Calculated properties

| Crystal | Symmetry | Functional | Remark | Energy of mixing from Sr4Bi2O and Sr4Sb2O in the I4/mmm structure [meV/atom] |
|---|---|---|---|---|
| Sr<sub>8</sub>Bi<sub>3</sub>SbO<sub>2</sub> | Amm2 | HSE | doubtful: it includes the strain energy of another functional's geometry | -2.183 |